Calculated properties

Crystal	Case	Method	Remark	ΔrH(298 K) [eV]
the reaction Ni(CH2CHCH2)2(g) + 4 SiH3N(CH3)2(g) → NiSi2(s) + 2 SiH3CH2CHCH2(g) + 4 HN(CH3)2(g) + H2(g)	-	ωB97M-V with measured sublimation enthalpies and rev-vdW-DF2's formation energy of the solid	this method missed its lab check	-1.96
reaction Rh(acac)(cod)(g) + 67/6 O3(g) → Rh(s) + 13 CO2(g) + 19/2 H2O(g)	acac: acetylacetonate, cod: 1,5-cyclooctadiene	ωB97M-V with measured sublimation enthalpies	this method missed its lab check	-93.72
reaction Cu(acac)2(g) + 3/2 [AlI3]2(g) + 5/2 H2(g) → CuAl(s) + 2 Al(acac)I2(g) + 5 HI(g)	acac: acetylacetonate	ωB97M(2) with measured sublimation enthalpies and rev-vdW-DF2's formation energy of the solid	the same calculation in ωB97M-V missed its lab check	0.38
reaction Ru(PhEt)(chd)(g) + 35/4 O2(g) → Ru(s) + C6H6(g) + 8 CO2(g) + 9/2 H2(g) + 3/2 H2O(g)	PhEt: ethylbenzene, chd: 1,3-cyclohexadiene	ωB97M-V with measured sublimation enthalpies	this method missed its lab check	-37.04
reaction WOCl4(g) + 3 SiH(CH3)3(g) → W(s) + 5/2 SiCl(CH3)3(g) + 1/2 SiCl3CH3(g) + CO(g) + 3 H2(g)	-	ωB97M(2) with measured sublimation enthalpies	the same calculation in ωB97M-V missed its lab check	-0.89
reaction Pt(CH3)2(cod)(g) + 10 O2(g) → Pt(s) + 10 CO2(g) + 9 H2(g)	cod: 1,5-cyclooctadiene	ωB97M(2) with measured sublimation enthalpies	the same calculation in ωB97M-V missed its lab check	-41.17
reaction Ti(N(CH3)2)3Cp(g) + 2 SiH2Cl2(g) → TiSi2(s) + CpH(g) + 3 CH3NCH2(g) + H2(g) + 4 HCl(g)	-	CCSD(T) with measured sublimation enthalpies and rev-vdW-DF2's formation energy of the solid	-	6.45
reaction Cu(hfac)2(g) + 16 O3(g) + 5 H2(g) → Cu(s) + 10 CO2(g) + 16 O2(g) + 12 HF(g)	hfac: hexafluoroacetylacetonate	ωB97M(2) with measured sublimation enthalpies	the same calculation in ωB97M-V missed its lab check	-71.20
reaction MoCp2Cl2(g) + SiH4(g) → Mo(s) + 2 CpH(g) + SiCl2(g) + H2(g)	-	ωB97M(2) with measured sublimation enthalpies	the same calculation in ωB97M-V missed its lab check	1.18
reaction NiCp2(g) + 43/4 O2(g) → Ni(s) + 10 CO2(g) + 7/2 H2(g) + 3/2 H2O(g)	-	CCSD(T) with measured sublimation enthalpies	-	-47.14
the reaction Ti(N(CH3)2)4(g) + SiH3CH3(g) → TiSi(s) + 4 CH3NCH2(g) + 3 H2(g) + CH4(g)	-	ωB97M(2) with measured sublimation enthalpies and rev-vdW-DF2's formation energy of the solid	the same calculation in ωB97M-V missed its lab check	3.85
the reaction Ir(cod)Cp(g) + 23/5 N2H4(g) → Ir(s) + 46/5 HCN(g) + 11/2 H2(g) + 19/5 CH4(g)	cod: 1,5-cyclooctadiene	ωB97M-V with measured sublimation enthalpies	this method missed its lab check	3.95
reaction Mo(PF₃)₆(g) + 2 SiH₃N(CH₃)₂(g) → MoSi₂(s) + 6 PF₃(g) + 2 CH₃NCH₂(g) + 4 H₂(g)	-	ωB97M(2) with measured sublimation enthalpies and rev-vdW-DF2's formation energy of the solid	the same calculation in ωB97M-V missed its lab check	4.05
reaction Cu(hfac)(cod)(g) + 3 Al(CH3)3(g) → CuAl2(s) + Al(hfac)(CH3)2(g) + cod(g) + 7/8 CH3CCH(g) + 35/8 CH4(g)	cod: 1,5-cyclooctadiene, hfac: hexafluoroacetylacetonate	ωB97M-V with measured sublimation enthalpies and rev-vdW-DF2's formation energy of the solid	this method missed its lab check	-2.52
the reaction WBr5(g) + 3/2 Si3H8(g) → WSi2(s) + 5/2 SiBr2(g) + 6 H2(g)	-	CCSD(T) with measured sublimation enthalpies and rev-vdW-DF2's formation energy of the solid	-	-1.74
the reaction Co(tmeda)Cl2(g) + SiH4(g) → Co(s) + CH3N(CH3)CHCHN(CH3)CH3(g) + SiCl2(g) + 3 H2(g)	tmeda: tetramethylethylenediamine	ωB97M-V with measured sublimation enthalpies	this method missed its lab check	2.22
reaction Al(CH3CH(CH2)CH3)3(g) + NiCp(NO)(g) → NiAl(s) + 4/5 CpH(g) + CH3CH(CH3)CH3(g) + 2 CH3C(CH2)CH3(g) + CO(g) + 3/5 H2(g) + 1/2 N2(g)	-	CCSD(T) with measured sublimation enthalpies and rev-vdW-DF2's formation energy of the solid	-	-2.22
the reaction CoCp2(g) + 4 SiH3Cl(g) → CoSi2(s) + 2 SiCl2(g) + 5 C2H2(g) + 6 H2(g)	-	ωB97M-V with measured sublimation enthalpies and rev-vdW-DF2's formation energy of the solid	this method missed its lab check	9.78
reaction 5 MoCl5(g) + 37 SiHCl3(g) → Mo5Si3(s) + 34 SiCl4(g) + 37/2 H2(g)	-	ωB97M-V with measured sublimation enthalpies and rev-vdW-DF2's formation energy of the solid	this method missed its lab check	-27.83
reaction 5 TiCpCl3(g) + 21 SiH3Cl(g) → Ti5Si3(s) + 5 CpH(g) + 18 SiH2Cl2(g) + 11 H2(g)	-	ωB97M(2) with measured sublimation enthalpies and rev-vdW-DF2's formation energy of the solid	the same calculation in ωB97M-V missed its lab check	3.11
reaction 3 NiCp(NO)(g) + AlCl3(g) + 21/2 H2(g) → Ni3Al(s) + 3 CpH(g) + 3 HCl(g) + 3 NH3(g) + 3 H2O(g)	-	CCSD(T) with measured sublimation enthalpies and rev-vdW-DF2's formation energy of the solid	-	-7.96
reaction 3/2 [Cu(Me-amd)]2(g) + 4 Al(CH3)3(g) → Cu3Al(s) + 3 Al(Me-amd)(CH3)2(g) + 6 CH3(g)	Me-amd: N,N'-dimethylacetamidinate	CCSD(T) with measured sublimation enthalpies and rev-vdW-DF2's formation energy of the solid	-	4.52
the reaction ScCp2Cl(g) + 2 SiH4(g) → ScSi(s) + 2 CpH(g) + SiH3Cl(g) + 3/2 H2(g)	-	ωB97M-V with measured sublimation enthalpies and rev-vdW-DF2's formation energy of the solid	this method missed its lab check	1.70